cubic Nb3W5 [Im-3m] | HISS | calculated band gap 0.0 eV
monoclinic ordered Sn0.5Ge0.5S0.75Se0.25 [Cm] | PBEsol | volume 22 Å³/atom
trigonal CsKPbF6 [P3m1] | vdW-DF3-opt2 | volume 18 Å³/atom
LaBiO2S [P21/m] | r2SCAN | electron effective mass 0.89 m_e